{"formula": "In2BaAs2", "sg": "P6_3/mmc", "xc": "HSE06+D3", "enthalpy of formation [eV per atom]": -0.74}